Calculated properties

Crystal, Symmetry, Functional, Remark, Energy of mixing from In2Al2P3Sb and Ga2Al2P3Sb in the Cm structure [meV/atom]
InGaAl2P3Sb, Cm, LDA, doubtful: it includes the strain energy of another functional's geometry, -5.963